Within rev-vdW-DF2, an ordered monolayer of the thiol C11H25NS (R-SH → RS* + ½ H2, R = 11-aminoundecyl) on bare Rh(111) (4.02 molecules per nm², 1 per cell) (remark: not checked against measurements) is found to have a reaction energy per molecule (from the uncoated surface and the gas, negative if favourable) of -2.96 eV, a reaction energy per area (from the uncoated surface and the gas, negative if favourable) of -11.9 eV/nm² and a work function of the uncoated surface of 5.47 eV.
Within r2SCAN+rVV10 on rev-vdW-DF2 geometries, an ordered monolayer of the thiol C7H8S (R-SH → RS* + ½ H2, R = benzyl) on bare Pt(111) (3.75 molecules per nm², 1 per cell) (remark: not checked against measurements) is found to have a reaction energy per molecule (from the uncoated surface and the gas, negative if favourable) of -2.15 eV and a work function of the uncoated surface of 5.85 eV.
An ordered monolayer of the thiol C4H10S (R-SH → RS* + H*, R = butyl, H* on a surface anion) on rutile GeO2, clean (110) surface (Γ = 3.74 molecules nm⁻², 2/cell) was studied in optB88-vdW on rev-vdW-DF2 geometries (remark: not checked against measurements; sensitive to the slab's thickness), where its reaction energy per molecule (from the uncoated surface and the gas, negative if favourable) equals -1.59 eV.
An ordered monolayer of the sulfonic acid C10H5F17O3S (R-SO3H → RSO3* + H*, R = 1H,1H,2H,2H-perfluorodecyl, H* on a surface anion) on bare GaN(10-10) (2.03 molecules per nm², 1 per cell) was studied in rev-vdW-DF2 (remark: not checked against measurements), where its reaction energy per molecule (from the uncoated surface and the gas, negative if favourable) equals -4.45 eV and its reaction energy per area (from the uncoated surface and the gas, negative if favourable) equals -9.0 eV/nm².